Computed values

Within r²SCAN+rVV10, In3TaSe4 (I-43m) is found to have a ΔHf of -0.53 eV per atom.

Within DFT-HSE06, Ba2InSbO6 (Fm-3m) is found to have a ΔHf of -2.20 eV per atom.

Ra3 S1 Se3 Sn1 (R3m) was studied in r²SCAN+rVV10, where its ΔHf equals -1.82 eV per atom.

Within r²SCAN+rVV10, CsC2O2 (C2/m) is found to have a ΔHf of -1.14 eV per atom.